Si(NH2)2F-NHSiH3 + H3PO4 reaction in water (Si–N bond breaking, silicon nitride cluster model), plus 3 explicit H2O, etchant conc. 1 M, proceeding associatively by LC-ωPBE-D3(BJ)/SMD//B3LYP-D4 (remark: this method missed its lab check; probably overstates the barrier, as another protonated group would leave first; ωB97M-V's Si-N barriers are far below those from measured etch rates) → largest free energy barrier at 25 °C measured from the reactants or any preceding minimum 33.0 kJ/mol, log10(k_Eyring/s⁻¹) per bond at 25 °C with 1 mol/L etchant 7.0